DFT results

When N-decorated O vacancy near the interface of amorphous HfO2 on amorphous InGa3Zn2O8 (1.4 Å into the a-InGa3Zn2O8 from interface 1) is calculated with HISS (remark: one site in one model; includes a wider rearrangement of the stack; a lower state of another sort isn't counted; a lower structure may be missing; the passivant doesn't stay bonded at the defect; its depth differs with its charge; not checked against measurements), the ΔE_pass relative to N2 molecules, E_F at mid-gap of a-InGa3Zn2O8 (negative = exothermic) is -1.09 eV and the passivation reaction energy with NH3 as source and 3/2 H2 as by-product, E_F at mid-gap of amorphous InGa3Zn2O8 (negative if exothermic) is 0.13 eV.
When N-decorated O vacancy near the interface of amorphous Al2O3 on amorphous InGaZn4O7 (2.2 Å into the a-InGaZn4O7 from interface 1) is calculated with HSE06 hybrid DFT (remark: one site in one model; a lower structure may be missing; the defect moves or rebonds away from this site; includes a wider rearrangement of the stack; not checked against measurements), the ΔE_pass relative to N2 molecules, E_F at mid-gap of a-InGaZn4O7 (negative = exothermic) is 1.37 eV and the passivation reaction energy with NH3 as source and 3/2 H2 as by-product, E_F at mid-gap of amorphous InGaZn4O7 (negative if exothermic) is 2.48 eV.
When an O vacancy with added N near the interface of amorphous Al2O3 on SnO(001) (1.1 Å into the a-Al2O3 from interface 1) is calculated with HISS (remark: one site in one model; not checked against measurements), the ΔE(passivation) with N2 molecules as the source or sink of atoms, for ε_F at midgap in SnO (negative values exothermic) is -1.57 eV and the passivation energy ΔE_pass with NH3 as precursor and 3/2 H2 as by-product (negative = exothermic), E_F at midgap of SnO is -0.34 eV.
We ran HSE06 hybrid DFT on N-decorated O vacancy near the interface of amorphous HfO2 on amorphous Al2O3 (0.1 Å into the a-Al2O3 from interface 1) (remark: one site in one model; the defect moves or rebonds away from this site; a lower structure may be missing; includes a wider rearrangement of the stack; not checked against measurements) and found that its ΔE_pass relative to N2 molecules, E_F at mid-gap of a-HfO2 (negative = exothermic) is 2.01 eV and its passivation reaction energy with NH3 as source and 3/2 H2 as by-product, E_F at mid-gap of amorphous HfO2 (negative if exothermic) is 3.12 eV.